DFT results

| compound | system | functional | remark | band centre of the minority-spin Ta d states in the conduction band above the VBM [eV] | minimum energy of the minority-spin Ta d band within the conduction band, measured from the valence-band edge [eV] | top of the spin-minority Ta d states lying in the conduction band relative to the valence band maximum [eV] | occupancy of the minority-spin Ta d level in the conduction band [%] | fraction of the minority-spin Ta d conduction-band state localized on Ta [%] |
|---|---|---|---|---|---|---|---|---|
| α-Ga$_2$O$_3$:Ta (R-3c) with Ta_Ga on 3.12% of Ga sites, 1.3×10²¹ cm⁻³ | q = 0 dopants in a periodic supercell, undoped-host r2SCAN lattice parameters, 1 site symmetry, scalar-relativistic | r²SCAN | not checked against measurements; another form is close in energy, and other methods may prefer it | 5.59 | 5.31 | 6.02 | 0.0 | 62 |